Calculated properties

Formula & Symmetry & System & Method & Remark & Result \\
\hline
methyl-terminated amorphous SiO$_2$ with residual OH (2.8 Si-CH$_3$ and 1.4 OH per nm²), a model of SiOCH & - & HfCl4 adsorbed on a full inhibitor layer of butylphosphonic acid (bound by BuPO3H2 + OH* → PC4H10O3* + H2O; 0.7 per nm²), surface cell area 1.45 nm², p = 10 Pa & transition-state theory on rev-vdW-DF2//r2SCAN+rVV10 & not checked against measurements; one patch of a glass that a learned potential made; the slab may have a lower form; with estimated vibrations & log10 of the fractional coverage of physisorbed or chemisorbed intact molecules in equilibrium with the gas at 250 °C, not counting reactions -0.1 \\
gaseous Zn(NH2)⁺ & - & singlet, cation of: amidozinc & ωB97X-D3(BJ) & - & q$_{Hirshfeld}$(Zn) 0.99 e; sum of Hirshfeld atomic charges in the amido ligand 0.01 e \\
water attack on cluster-modeled SiGe (GeH(SiH$_3$)(OH)-SiH$_3$) with Ge-Si bond rupture in aqueous solution & - & in neat water with 3 additional explicit waters, direct route without adduct formation & ωB97M-V/SMD//B3LYP-D4 & this method missed its lab check; ωB97M-V's barriers for Ge and SiGe are far above those from measured etch rates & ΔG‡(25 °C, largest rise from reactants or any earlier minimum) 166.6 kJ/mol; lg(k/s⁻¹) per bond from Eyring theory in pure H2O at 25 °C -16.4 \\
amorphous multicomponent oxide with In, Ga and Zn cations in a mole ratio of 4:2:3 & - & Zn atom (bonded to 4 O; 3.38 Å from the defect) at interstitial H (charge -1; as a hydroxyl; nearest metals Zn at 2.4 Å, Ga at 2.5 Å, Zn at 3.0 Å, In at 3.2 Å and Ga at 3.3 Å) & DFT (r2SCAN) & such values missed their lab check; a learned potential made the glass; it may ionize in a larger cell; metals trap two of the electrons, and in HSE06 such forms are almost never as stable as charge +1; includes a lasting rearrangement of the glass & QCC C_Q for Zn-67 15.4 MHz; asymmetry parameter η of the electric field gradient tensor 0.20 \\
orthorhombic Ni$_2$Si & No. 62 & one O atom captured by the Ni monovacancy, energetically preferred site on the nickel sublattice, oxygen adjacent to 2 Si and 2 Ni & DFT (r2SCAN) & rough, from a coarse k-mesh & defect relaxation volume 4.0 Å3 \\
amorphous multicomponent oxide with In, Ga and Zn cations in a mole ratio of 4:1:1 & - & O atom (bonded to 3 In; to 3 In and 1 Zn without the defect; 2.56 Å from the defect) at an O vacancy (charge +2; the missing O was bonded to 3 In and 1 Zn; nearest metals In at 2.3 Å, In at 2.4 Å, In at 2.4 Å, Zn at 2.7 Å and Ga at 3.6 Å) & LAK on r2SCAN geometries & such values missed their lab check; a learned potential made the glass; includes a lasting rearrangement of the glass & ¹⁷O C_Q 4.88 MHz \\
clean (100) surface of silicon with p(2×2) ordering of buckled dimers & - & surface Si atom (bonded to 3 Si, and to N of the adsorbate; 0.4 Å below the adsorbate-free surface's top heavy atom) beside intact adsorbed tBuNH2, 0.85 nm⁻² coverage & HSE06 ΔSCF on r2SCAN+rVV10 geometries & - & Si 2p3/2 core-level binding energy (CLBE, from the surface's pre-adsorption vacuum level, aligned to one measured peak) 105.10 eV; ΔE$_B$(Si 2p3/2) relative to the substrate line 0.80 eV \\
amorphous InGaZnO$_4$ cooled from the melt at 3 K/ps & - & O atom (bonded to 2 In and 1 Ga at 1.85 to 2.16 Å), undefected host, quenched structure no. 2 & LAK on r2SCAN geometries & such values missed their lab check; a learned potential made the glass & ¹⁷O C_Q -3.61 MHz \\
Zn at the (10-12)[1-210] symmetric tilt grain boundary in hcp Ru & - & one solute atom per 0.69 nm² & DFT (r2SCAN) & not checked against measurements & free-surface segregation energy, ΔE$_{seg}$^FS, relative to substitutional solute in bulk Ru, with the solute where cleavage leaves it (negative = segregation favored) -1.10 eV \\
gas-phase dissociation ScH(vinyl)2 → Sc(vinyl)2 + H & - & - & ωB97M-V//ωB97X-D3(BJ) & not checked against measurements & bond strength (BDE, 0 K) 3.21 eV \\
Co on the Al site at the Σ3 (112)[1$\bar{1}$0] symmetric tilt grain boundary of CsCl-type NiAl & - & 1.24 at/nm² of solute & DFT (PBEsol) & - & Co impurity moment 1.23 μ_B \\
interstitial oxygen in the Σ9 (221)[1$\bar{1}$0] symmetrical tilt boundary of CsCl-structured RuAl & - & 3.75 at/nm² of solute & LAK + Landauer transport & the same calculation in r2SCAN missed its lab check on pure metals' clean boundaries; may not be converged & additional specific resistance due to the solute 0.403 fΩ m²; Sharvin-corrected specific resistance 1.30 fΩ m²; mean reflection coefficient for electrons 64.2 %; Landauer–Büttiker conductance per unit area 0.4924 ×10¹⁵ S/m² \\